Calculated properties

PBEsol ΔSCF on r2SCAN+rVV10 geometries predicts that a B atom (in BCl2; bonded to 2 Cl, and to N of the surface) of the adsorbed product of the step N-H* + BCl3 → N-BCl2* + HCl on NH2/NH-terminated β-Si3N4(0001) with 6.0 NH2 nm⁻² and 6.0 NH nm⁻² (coverage 0.67 per nm²) (remark: its lab check passed, but had no case like this; the product may have lower forms; less sure, as electrons probably drifted into a level that the hole pulls down) has a core-level B 1s binding energy (from the vacuum level of the adsorbate-free surface, calibrated to one measured line) of 196.20 eV.
PBEsol ΔSCF on r2SCAN+rVV10 geometries gives a B atom (in BClH2N; bonded to N and Cl, and to O of the surface) of the adsorbed product of the step O-BCl2* + NH3 → O-BCl(NH2)* + HCl (earlier: BCl3 binds at O-H and loses Cl as HCl) on α-cristobalite SiO2(101) slab with single (Q3) silanols at a coverage of 4.9 nm⁻² (coverage 0.61 per nm²) (remark: its lab check passed, but had no case like this; the product may have lower forms) a core-level B 1s binding energy (from the vacuum level of the adsorbate-free surface, calibrated to one measured line) of 198.44 eV.